First-principles data

formula, space group, case, functional, result
Mg3Ru, "I4/mmm, tetragonal", "neutral V(Mg) (site 3 of 3), supercell of 32 atoms", DFT-r2SCAN, average outward displacement of the defect's nearest neighbors -0.059 Å; max. displacement of host atoms 0.236 Å
TiW(010) surface, "Cmme, orthorhombic", film 4.5 angstroms in thickness, DFT-r2SCAN, average nearest-neighbor distance 2.621 Å; height difference between the highest and lowest nuclei in the film 2.201 Å; shortest interatomic contact 2.615 Å